Q: What does transition-state theory on RPBE give for a single bismuth adatom at a close-packed step of Ni(100) (remark: the same calculation in r2SCAN+rVV10 missed its lab check on barriers)?
A: The per-path rate constant for adatom hopping on the terrace at 25 °C is 150 s⁻¹, the per-path rate constant for adatom hopping on the terrace at 100 °C is 16000 s⁻¹, the per-path rate constant for adatom hopping on the terrace at 250 °C is 3.1e+06 s⁻¹ and the per-path rate constant for adatom hopping on the terrace at 400 °C is 5.9e+07 s⁻¹.

Q: What does transition-state theory on PBEsol give for a single Ir adatom at an A step (with a square microfacet) of Pd(111) (remark: the same calculation in r2SCAN+rVV10 missed its lab check on barriers; the adatom is metastable, as it's lower once it enters or rearranges the surface; functionals disagree on its spin; only a scale, as the barrier is under 3 kT)?
A: The per-path rate constant for adatom hopping on the terrace at 25 °C is 1.5e+11 s⁻¹, the per-path rate constant for adatom hopping on the terrace at 100 °C is 2.6e+11 s⁻¹, the per-path rate constant for adatom hopping on the terrace at 250 °C is 4.8e+11 s⁻¹ and the per-path rate constant for adatom hopping on the terrace at 400 °C is 6.7e+11 s⁻¹.

Q: What does transition-state theory on PBEsol with r2SCAN+rVV10's prefactor give for a single Ti adatom at a B step (with a triangular microfacet) of Au(111) (remark: the same calculation in r2SCAN+rVV10 missed its lab check on barriers; the adatom is metastable, as it's lower once it enters or rearranges the surface; only a scale, as the barrier is under 3 kT)?
A: The per-path rate constant for adatom hopping on the terrace at 250 °C is 2e+11 s⁻¹ and the per-path rate constant for adatom hopping on the terrace at 400 °C is 3.8e+11 s⁻¹.

Q: What does transition-state theory on RPBE with PBEsol's prefactor give for a single Bi atom adsorbed at the B step edge (triangular microfacet) of Hf(0001) (remark: the same calculation in r2SCAN+rVV10 missed its lab check on barriers)?
A: The per-path rate constant for adatom hopping on the terrace at 25 °C is 4.8e+09 s⁻¹, the per-path rate constant for adatom hopping on the terrace at 100 °C is 1.4e+10 s⁻¹ and the per-path rate constant for adatom hopping on the terrace at 250 °C is 4.9e+10 s⁻¹.

Task: estimate the transition-state theory on r2SCAN+rVV10 with PBEsol's prefactor result for a single Sn adatom at an A step (with a square microfacet) of Ru(0001) (remark: this method missed its lab check on barriers; the slab's magnetism may be an artefact).
Answer: per-path rate constant for adatom hopping on the terrace at 25 °C 5.9e+09 s⁻¹, per-path rate constant for adatom hopping on the terrace at 100 °C 1.8e+10 s⁻¹ and per-path rate constant for adatom hopping on the terrace at 250 °C 6.3e+10 s⁻¹

Q: What does transition-state theory on PBEsol with r2SCAN+rVV10's prefactor give for a single Bi adatom at an A step (with a square microfacet) of Ag(111) (remark: the same calculation in r2SCAN+rVV10 missed its lab check on barriers; only a scale, as the barrier is under 3 kT)?
A: The per-path rate constant for adatom hopping on the terrace at 25 °C is 8.7e+10 s⁻¹, the per-path rate constant for adatom hopping on the terrace at 100 °C is 1.5e+11 s⁻¹, the per-path rate constant for adatom hopping on the terrace at 250 °C is 2.8e+11 s⁻¹ and the per-path rate constant for adatom hopping on the terrace at 400 °C is 4e+11 s⁻¹.

Task: estimate the transition-state theory on r2SCAN+rVV10 result for a single Sb adatom at an A step (with a square microfacet) of Ir(111) (remark: this method missed its lab check on barriers).
Answer: per-path rate constant for adatom hopping on the terrace at 25 °C 2.6e+06 s⁻¹, per-path rate constant for adatom hopping on the terrace at 100 °C 4e+07 s⁻¹, per-path rate constant for adatom hopping on the terrace at 250 °C 9.3e+08 s⁻¹ and per-path rate constant for adatom hopping on the terrace at 400 °C 5.3e+09 s⁻¹